trigonal SrCaAu2Ga2 (P-3m1, trigonal), +1.5% uniaxial strain parallel to [1-100] by WC => mean density of states in a window of roughly ±0.2 eV centred on EF 0.548 states/eV per atom
rhombohedral GeSi7C2 (R3m, rhombohedral), (0001)-plane biaxial strain: -2% by DFT-HSE06 => mean density of states in a window of roughly ±0.2 eV centred on EF 0.071 states/eV per atom, strain energy per atom 9.723 meV/atom, average in-plane normal stress (+ tensile, − compressive) -4.879 GPa
monoclinic MoTeS4 (P2/m, monoclinic), (100)-plane biaxial strain: +3% by DFT-r2SCAN => mean density of states in a window of roughly ±0.2 eV centred on EF 0.182 states/eV per atom, spin polarization near the Fermi level 99.91 %, largest local magnetic moment (spin contribution) 1.775 Bohr magnetons
MnP-type NiSi, (001)-plane biaxial strain: +4.5% by DFT-HSE06 => mean density of states in a window of roughly ±0.2 eV centred on EF 0.187 states/eV per atom, strain energy per atom 41.10 meV/atom, average in-plane normal stress (+ tensile, − compressive) 10.14 GPa
rhombohedral Ba2Ag (R-3m, rhombohedral) by OFR2 => mean density of states in a window of roughly ±0.2 eV centred on EF 1.074 states/eV per atom, average band velocity magnitude at EF 3.390 10⁵ m/s
rhombohedral TeS3 (R-3c, rhombohedral) by DFT-PBEsol => mean density of states in a window of roughly ±0.2 eV centred on EF 0.490 states/eV per atom
tetragonal Zr2MoAu (P4/mmm, tetragonal), under +2.25% shear between [100] and [001] by DFT-r2SCAN => mean density of states in a window of roughly ±0.2 eV centred on EF 0.736 states/eV per atom, average band velocity magnitude at EF 4.093 10⁵ m/s, strain energy per atom 0.717 meV/atom, shear stress σs 0.657 GPa
tetragonal PdPtB2 (I-4m2, tetragonal), at 4.5 GPa by r2SCAN-L => mean density of states in a window of roughly ±0.2 eV centred on EF 0.183 states/eV per atom, average band velocity magnitude at EF 5.601 10⁵ m/s
cubic Ag7Sn (Fm-3m, cubic) by DFT (LDA) => mean density of states in a window of roughly ±0.2 eV centred on EF 0.257 states/eV per atom
cubic YRh (Pm-3m, cubic), keeping the ScRh lattice by LDA+SOC => mean density of states in a window of roughly ±0.2 eV centred on EF 0.506 states/eV per atom, average band velocity magnitude at EF 4.916 10⁵ m/s
trigonal Pt2Se3Te (P3m1, trigonal), +2% uniaxial strain parallel to [1-100] by r2SCAN+D3(BJ) => mean density of states in a window of roughly ±0.2 eV centred on EF 0.266 states/eV per atom, strain energy per atom 3.203 meV/atom, uniaxial stress (tension positive) 2.438 GPa
cubic MgPdCuGa (F-43m, cubic) by SG4 => mean density of states in a window of roughly ±0.2 eV centred on EF 0.299 states/eV per atom, average band velocity magnitude at EF 10.89 10⁵ m/s, Hill-averaged shear modulus GH 36.17 GPa, Young's modulus (Voigt–Reuss–Hill average) 98.64 GPa, C11 137.3 GPa, C12 112.2 GPa
tetragonal CaIr2BP (I4mm, tetragonal) by DFT-PBEsol => mean density of states in a window of roughly ±0.2 eV centred on EF 0.264 states/eV per atom, Hill-averaged shear modulus GH 99.01 GPa, Young's modulus (Voigt–Reuss–Hill average) 229.1 GPa, C11 346.4 GPa, C12 155.7 GPa, C13 48.09 GPa
trigonal Ag2Ga2STe3 (P3m1, trigonal) by HSE06+D3(BJ) => mean density of states in a window of roughly ±0.2 eV centred on EF 0.537 states/eV per atom
tetragonal BaCuGaSn2 (I4mm, tetragonal), keeping the BaPtGaSn2 lattice by DFT-PBEsol => mean density of states in a window of roughly ±0.2 eV centred on EF 0.341 states/eV per atom, Drude ħω_p (rms average over x, y and z) 5.159 eV, basal-plane Drude plasma energy ħω_p 5.756 eV, ωp ∥ c 3.683 eV, bulk resistivity × MFP, directional mean 16.63 10⁻¹⁶ Ω m², (ρλ)_ab 13.85 10⁻¹⁶ Ω m²
Ti7Mo (P4/mmm) by DFT-HSE06 => mean density of states in a window of roughly ±0.2 eV centred on EF 1.323 states/eV per atom